First-principles data

VFeCoNi (space group Pmmm) by DFT-PBEsol (remark: doubtful) => E_f -0.21 eV atom⁻¹
ZnRhBa2Se6 (space group Fm-3m, #225) by DFT-HSE06 (remark: doubtful: it includes the strain energy of another functional's geometry) => E_f -0.88 eV atom⁻¹